DFT results

| Formula | Space group | System | Functional | Result |
|---|---|---|---|---|
| rhombohedral Ni2CuAl5 | R3m | neutral Al-on-Ni antisite (Al_Ni) (6-fold site), 32-atom cell | BEEF-vdW | N(E) within ~0.4 eV of EF 0.443 states/eV per atom |
| Nb16CuPt | Cmmm | - | DFT-PBEsol | N(E) within ~0.4 eV of EF 0.957 states/eV per atom; Hill-averaged shear modulus GH 57.59 GPa; E_VRH 157.0 GPa; largest normal-mode wavenumber at the simulation cell's Brillouin-zone center 238.4 1/cm; mixing enthalpy with respect to Fmmm Nb8Pt and Fmmm Nb8Cu 0.832 meV/atom; νH 0.363 |
| monoclinic HfTaSn2S8 | C2/m | In-on-Sn substitution (In_Sn), 1 in 4 | HSE03 | N(E) within ~0.4 eV of EF 0.268 states/eV per atom |
| Hf3TiAl8 | R3m | Zr substituting for Ti, 1 in 4 | DFT-PBEsol | N(E) within ~0.4 eV of EF 0.407 states/eV per atom |